First-principles data

r²SCAN predicts that an arsenic atom occupying a lead lattice site (As_{Pb}) in Yb₂Au₂Pb in P4/mbm, tetragonal (1 of 6 replaced) (remark: doubtful: the average over energy may be far from the value at the Fermi level itself, and can even change the other way) has a density of states within about 0.4 eV of the Fermi level of 4.806 states/eV per atom.
PBEsol predicts that a neutral carbon-on-germanium antisite (C_{Ge}) (site 4 of 4) in SnGe₇C₂ in I4̄m2, tetragonal (50-atom cell, chemical potentials of the pure elements) has a formation energy of -0.2 eV.
LDA gives the face-centered cubic Al(001) surface (6.0 Å slab) a density of states within about 0.2 eV of the Fermi level of 0.442 states/eV per atom.
PBEsol predicts that La₂CuSn₆ in Amm2, orthorhombic has a formation energy of -0.6 eV per atom.
WC gives the neutral silicon vacancy (V_{Si}) in K₃SiTe₃ in C2/m, monoclinic (28-atom cell, chemical potentials of the pure elements) (remark: doubtful: it includes the strain energy of another functional's geometry) a formation energy of 2.7 eV.
SCAN+rVV10 gives La2GaTe in R-3m a density of states within about 0.2 eV of the Fermi level of 0.591 states/eV per atom and a mean Fermi velocity of 3.823 10⁵ m/s.
r²SCAN predicts that a neutral phosphorus-on-tin antisite (P_{Sn}) in BaPd₄SnP₂ in P4/mmm, tetragonal (32-atom cell, chemical potentials of the pure elements) has a formation energy of 0.5 eV.
SOGGA predicts that Ti₂Co₂Cu₂GaAl in P4̄m2, tetragonal has a volume of 12 Å³ per atom.